Compound	System	Theory	Shortest bond length C-H [Å]	Longest bond length C-H [Å]	Bond length C-N [Å]	Height above the adsorbate-free surface's top heavy atom [Å]
surface-hydroxylated (0001) α-Al$_2$O$_3$ (areal density of bridging OH = 15.3 nm⁻²)	C atom (bonded to 3 H and N; one of 6 alike) of intact adsorbed Ga(NMe2)3, adsorbed at an areal density of 0.73/nm²	r2SCAN+rVV10	1.09	1.10	1.46	3.0